First-principles data

chalcopyrite MgGeAs2, under 1 GPa pressure by AK13 → calculated smallest direct gap 1.826 eV
Ca2GeP2 [#36] by r2SCAN → volume 22.5 Å³/atom
ordered YAs0.5Sb0.5 [#166] by r2SCAN → lattice constant a 4.239 Å, lattice constant c 20.99 Å, density 5.713 g/cm³, mean distance to the nearest neighbour 2.975 Å
ordered Sn0.75Si0.25O2 [#21] by HSE06+BSE → refractive index at 589 nm with excitons 1.948